Relaxed structures from a DFT study of the aqueous oxidation of the Si-H bond of Si(OSiH3)2(SiH3)-H (a cluster model of silicon's native oxide) by H2SO5; 3 further explicit waters, its parts already together

They can include metastable forms and fragments. Learned potentials proposed many of the starting structures.

The reactants' complex (18 H, 10 O, 1 S and 4 Si atoms, singlet), relaxed in B3LYP-D4 in a continuum of water:
33
pbc="F F F"
Si -0.177 -3.61 -1.001
O 0.27 -2.151 -0.308
Si 0.507 -1.616 1.251
Si 2.651 -0.688 1.427
O -0.666 -0.491 1.576
Si -2.341 -0.534 1.622
H 0.286 -2.782 2.14
O 0.236 1.979 2.402
O 0.747 2.41 1.131
S -0.392 3.323 0.328
O -1.537 2.442 0.138
O 0.37 3.597 -0.881
O -0.668 4.47 1.162
O 1.94 1.669 -2.113
O 0.313 -0.257 -2.291
O -1.902 0.926 -2.118
H 1.033 -4.429 -1.231
H -0.84 -3.287 -2.282
H -1.104 -4.306 -0.08
H 2.897 0.281 0.333
H 3.62 -1.809 1.317
H 2.82 -0.02 2.742
H -2.879 -0.479 0.247
H -2.747 -1.805 2.267
H -2.785 0.625 2.42
H -0.112 1.079 2.181
H 0.388 -0.897 -1.538
H 2.69 1.486 -1.524
H 1.025 0.496 -2.182
H 1.432 2.387 -1.671
H -0.627 0.197 -2.224
H -1.819 1.484 -1.308
H -2.627 0.31 -1.931

The products' complex (18 H, 10 O, 1 S and 4 Si atoms, singlet), relaxed in B3LYP-D4 in a continuum of water:
33
pbc="F F F"
Si -3.071 -0.071 -0.988
O -1.445 0.29 -0.954
Si -0.032 -0.5 -1.285
Si 1.255 0.707 -2.812
O -0.453 -1.959 -1.874
Si -0.398 -3.608 -1.819
H 0.288 -0.943 0.937
O 0.798 -0.669 0.13
O 3.06 0.508 0.757
S 2.798 1.905 1.47
O 1.948 2.686 0.571
O 2.11 1.599 2.74
O 4.126 2.448 1.663
O -0.756 -1.232 2.273
O -0.833 2.561 0.666
O -0.475 1.323 2.831
H -3.342 -1.221 -0.093
H -3.482 -0.4 -2.372
H -3.782 1.133 -0.507
H 0.637 0.575 -4.156
H 2.637 0.165 -2.853
H 1.296 2.14 -2.431
H 0.306 -4.044 -0.591
H 0.319 -4.103 -3.017
H -1.787 -4.121 -1.815
H 2.193 0.045 0.532
H -0.653 0.343 2.674
H -1.647 -1.539 2.032
H -0.439 -1.847 2.954
H 0.13 2.699 0.51
H -1.096 1.879 0.014
H -0.745 1.83 1.954
H 0.535 1.42 2.859

An intermediate (18 H, 10 O, 1 S and 4 Si atoms, singlet), relaxed in B3LYP-D4 in a continuum of water:
33
pbc="F F F"
Si -3.297 2.105 -0.175
O -2.273 1.393 0.948
Si -0.574 0.216 0.46
Si 0.601 2.042 1.354
O -1.156 0.348 -1.078
Si -1.057 -0.169 -2.634
H -1.234 -0.812 1.278
O 0.936 -0.664 0.135
O 0.645 -1.967 -0.462
S 1.227 -3.184 0.504
O 2.675 -2.966 0.573
O 0.583 -3.054 1.791
O 0.829 -4.317 -0.302
O 4.111 -2.039 -1.388
O -2.826 1.397 3.484
O 2.919 0.088 -1.538
H -4.017 1.075 -0.955
H -2.507 2.977 -1.067
H -4.268 2.912 0.601
H 2.078 1.877 1.33
H 0.175 2.243 2.764
H 0.249 3.26 0.578
H -1.856 0.766 -3.461
H -1.613 -1.538 -2.756
H 0.349 -0.162 -3.104
H 3.622 -1.052 -1.506
H -2.007 1.575 3.975
H 2.531 0.22 -2.419
H 3.602 -2.488 -0.637
H -2.515 1.398 1.932
H -3.111 0.519 3.787
H 2.153 -0.091 -0.93
H 5.027 -1.908 -1.084
